First-principles data

reaction PbCl4(g) + e⁻ → PbCl3⁺(g) + Cl(g) + 2e⁻; CCSD(T)//ωB97X-D3(BJ) (remark: not checked against measurements); 0 K thermochemical limit for the reaction 11.78 eV
gas-phase dissociative electron attachment e⁻ + GeHEt2 → GeEt2 + H⁻; PBE0-D3(BJ)//ωB97X-D3(BJ) (remark: not checked against measurements); 0 K thermochemical limit for the reaction 1.75 eV